Formula & Space group & Case & Theory & Magnetization M [μB per atom] & experiment \\
\hline
L12 CrPt3 & Pm-3m & -3% biaxial strain in the (110) plane & GGA-PBEsol & 0.66 & unstrained CrPt3 (Cu3Au type, Pm-3m): saturation moment per atom = 0.545 μB (0 K, ordered state) \\
NiTa2Cl12 & P-1 & - & GGA-PBEsol & 0.13 & - \\